At the DFT (r2SCAN) level, Ta2Sr2O7 in Cmc21 (uniaxially strained by +1.5% along [010], zero transverse strain) shows a m_e* of 0.73 m_e.
According to DFT (r2SCAN), MgSnPb2Te4 in R-3m has a m_e* of 0.17 m_e.
According to DFT (PBEsol), AuRb4I2Cl in P-1 (remark: doubtful) has a m_e* of 0.81 m_e.
According to TASK, InSiS3 in P-31m (remark: doubtful) has a m_e* of 0.31 m_e.